DFT results

Q: What does scalar-relativistic r2SCAN give for a neutral Ca atom interacting with a neutral Sn atom in vacuum (putative electronic ground state)?
A: The E(next) − E(lowest) for the electron configurations found at R = 1.2 Å is 0.35 eV, the E(next) − E(lowest) for the electron configurations found at R = 1.3 Å is 0.80 eV, the E(next) − E(lowest) for the electron configurations found at R = 1.4 Å is 0.92 eV, the E(next) − E(lowest) for the electron configurations found at R = 1.5 Å is 0.87 eV, the E(next) − E(lowest) for the electron configurations found at R = 1.6 Å is 0.78 eV and the E(next) − E(lowest) for the electron configurations found at R = 1.8 Å is 0.45 eV.

Q: What does HISS give for Te on O's site in monoclinic ZrO2 (P21/c) (on the O site with 3 Zr neighbours at a mean 2.09 Å, net spin 1 μB at charge +1 and 0 μB at charge 0) (remark: it has rearranged away from the named sites; one charge is never the lowest (negative U))?
A: The ΔQ (+1/0) is 3.58 amu^½ Å and the largest atom displacement on changing charge state, +1/0 is 0.23 angstrom.

Q: What does r2SCAN+rVV10 give for initially bare Ir(111), after adsorbing 5.2 Br per nm² (0.76 nm² cell)?
A: The Bader charge averaged over added bromine atoms that occupy fcc hollow sites and bind 3 Ir each is -0.26 e and the mean length of the bonds from added Br in a face-centred cubic (fcc) hollow to its 3 Ir neighbours is 2.635 angstrom.

Task: estimate the HSE06 at r2SCAN's lattice result for substitutional N on the O site ($\mathrm{N_{O}}$) in alpha-quartz SiO$_2$ (No. 154) (charge state +1, C1 symmetry).
Answer: average distance between the defect N atom and 2 neighboring Si atoms 1.804 angstrom

Q: What does RPBE give for the W-decorated (0001) Σ7 twist GB in HCP Ru (solute coverage 0.75 atoms/nm²) (remark: the same calculation in r2SCAN missed its lab check)?
A: The E$_{seg}$ at the most stable site (reference: most stable site in bulk Ru, negative = bound) is -0.15 eV.

Task: estimate the PBE0-D3(BJ)//ωB97X-D3(BJ) result for electron-impact dissociative attachment of MoClBr$_2$ gas forming MoClBr and Br⁻ (remark: not checked against measurements).
Answer: thermodynamic energy threshold E$_{thr}$ at 0 K 0.08 eV

Q: What does rev-vdW-DF2 give for adsorbed CH$_2$CH$_2$OH on Mo(110) with preadsorbed CH$_2$CHCH$_2$ at 2.7 per nm² (1.12 nm² surface supercell) (remark: this method missed its lab check on clean surfaces)?
A: The formation energy relative to CH$_4$(g), H$_2$O(g) and H$_2$(g) is 1.34 eV and the adsorption energy penalty vs. the clean surface (positive = weaker binding) is 0.45 eV.

Task: estimate the HSE06 on r2SCAN geometries result for a Ga atom (bonded to 4 O; 3.15 Å from the defect) at interstitial H (charge -1; as H on metal; nearest metals Zn at 1.8 Å, In at 2.0 Å, Ga at 2.8 Å, Ga at 3.1 Å and In at 3.2 Å) in InGaZnO$_4$ in the amorphous phase (remark: such values missed their lab check; a learned potential made the glass; usually not the lowest form at this charge).
Answer: gallium-71 quadrupolar coupling C_Q 8.4 MHz

Task: estimate the HSE06 result for a divacancy (V2) ($\mathrm{V_{Ge}}$–$\mathrm{V_{Ge}}$) in diamond-cubic Ge (at the measured lattice, charge -2, spin 1, about C2h symmetry, nucleus: Ge with 4 Ge at 2.45 to 2.46 Å, 6.19 Å from the atom with the most spin, mean of 4 alike) (remark: the ground state is unsure; probably depends on the cell's size; the isotropic part lacks core polarization).
Answer: ⁷³Ge principal hyperfine coupling constant of smallest magnitude -5.14 MHz, ⁷³Ge principal hyperfine coupling constant of intermediate magnitude -5.25 MHz and largest-magnitude principal value of the ⁷³Ge hyperfine tensor -6.67 MHz

Task: estimate the r2SCAN+rVV10//rev-vdW-DF2 result for the reaction CHCHCHC* → CHCHCC* + H* on Al-terminated Al3Ti(110) (remark: the same calculation in rev-vdW-DF2 missed its lab check).
Answer: activation barrier relative to the adsorbed reactant 1.03 eV

Task: estimate the r2SCAN+rVV10 result for Gd-doped polar orthorhombic ZrO$_2$ (Pca2₁) with Gd on 6.25% of cation sites and charge-compensating vacancies on 1.56% of O sites (-2% biaxially strained (111) film, disorder represented by a single Zr$_{30}$Gd$_2$O$_{63}$ SQS, concerted polarization flip along the tetragonal pathway) (remark: not checked against measurements; the polar phase is strongly distorted).
Answer: energy barrier for polarization reversal 31.9 meV per formula unit, energy difference between the reversed and initial states at fixed dopant positions 23.9 meV per formula unit, half the switched polarization along c 42.4 μC cm⁻² and out-of-plane spontaneous polarization 25.2 μC cm⁻²

Q: What does r2SCAN on HSE06 geometries give for a F–F defect pair ($\mathrm{F_{O}}$–$\mathrm{F_{O}}$) in m-HfO$_2$ (charge -1, spin 1/2, on the O site with 3 Hf at a mean 2.08 Å and the O site with 3 Hf at a mean 2.08 Å, about C1 symmetry, nucleus: Hf with 6 O at 2.03 to 2.34 Å, 3.08 Å from the atom with the most spin) (remark: hardly checked against measurements for such a metal; the orbital term is left out, and may be large; the isotropic part lacks core polarization)?
A: The isotropic component of the ¹⁷⁷Hf hyperfine tensor is 7.96 MHz and the b(¹⁷⁷Hf) in A∥ = a + 2b is 3.95 MHz.

Task: estimate the LAK on r2SCAN geometries result for an In atom (bonded to 4 O at 2.03 to 2.12 Å) in amorphous In-Ga-Zn-O (In:Ga:Zn = 4:2:3) (pristine structure from quench run 3) (remark: such values missed their lab check, which had only other elements; a learned potential made the glass).
Answer: ¹¹⁵In quadrupolar coupling constant C_Q 330 MHz

Q: What does CCSD(T)//ωB97X-D3(BJ) give for the gas-phase dissociative electron attachment e⁻ + InMe(SH) → InMe⁻ + SH (remark: not checked against measurements)?
A: The thermodynamic energy threshold E$_{thr}$ at 0 K is 1.60 eV.

Task: estimate the transition-state theory on r2SCAN+rVV10 result for the reaction [S]* + Ta(NMe2)5 → NMe2* + [S]Ta(NMe2)4* (Ta(NMe2)5 = pentakis(dimethylamido)tantalum) at a full inhibitor layer of butanethiol (bound by BuSH → C4H9* + S* + ½ H2; 2.7 per nm²), less one molecule per cell, on clean (110) surface of tungsten (surface cell area 1.48 nm², p = 10 Pa) (remark: not checked against measurements; from a constrained structure, not a true saddle; with estimated vibrations).
Answer: log10 of the forward prefactor in s⁻¹ at 250 °C, with the adsorbed state as the initial state 9.6 and log k (base 10, k in s⁻¹) for the surface reaction from the adsorbed state at 250 °C 0.4

Q: What does r2SCAN+rVV10//rev-vdW-DF2 give for the reaction CN* → C* + N* on Si-terminated C49-TiSi2(021) (axes a < c < b) (remark: the same calculation in rev-vdW-DF2 missed its lab check)?
A: The activation barrier relative to the adsorbed reactant is 0.68 eV.